Simulation summary

Calculations on Pd2In2Bi (space group P3m1, No. 156) (keeping the Ni2In2Bi lattice) with revPBE yield a computed band gap E_g of 0.00 eV.
With r²SCAN, we obtain for TiMo4Cr3N8 (space group P3m1, No. 156) (P = 8 GPa) a V/N of 9.1 Å3/atom.
Calculations on Mo4SSe5Te2 (space group Pm, No. 6) (-1.5% uniaxial strain parallel to [010]) with PBE+rVV10L yield a computed band gap E_g of 0.46 eV.
With PBEsol, we obtain for Zn4Se3Te (space group P3m1, No. 156) a formation energy of -0.57 eV atom⁻¹.